DFT results

According to PBEsol, a sheet of Bi2Sb2S3Se3 (remark: doubtful: it relaxed to a cell whose proportions differ from the given one's by over 8%) has an electron affinity (EA) of 4.60 eV.

At the HSE06 level, the (001) surface of Ge3Si2 [I41/amd] (20.9 Å film, hydrogen-capped) shows an electron affinity (EA) of 3.50 eV.